compound & system & theory & remark & BE of occupied level 7 (levels counted from the highest, degeneracies grouped) [eV] & BE of occupied level 8 (levels counted from the highest, degeneracies grouped) [eV] & BE of occupied level 9 (levels counted from the highest, degeneracies grouped) [eV] & BE of occupied level 10 (levels counted from the highest, degeneracies grouped) [eV] & BE of occupied level 11 (levels counted from the highest, degeneracies grouped) [eV] & BE of occupied level 12 (levels counted from the highest, degeneracies grouped) [eV] \\
\hline
gaseous BH2(NMe3) & name: dihydrido(trimethylamine)boron & G0W0@ωB97X-D3(BJ)//ωB97X-D3(BJ) & not checked against measurements & 14.2 & 14.3 & 14.8 & 15.2 & 17.0 & 18.3 \\